DFT results

| compound | method | remark | upper-side well-to-transition-state barrier for passage through the sheet [eV] |
|---|---|---|---|
| one Ar atom on free-standing monolayer 1H-MoSe<sub>2</sub> with O in place of one Se of the upper face | r²SCAN+rVV10 | r2SCAN+rVV10 missed its lab check on the few such cases measured; bonds of the sheet break open; new bonds form within the sheet; assumes that the spin changes freely | 8.66 |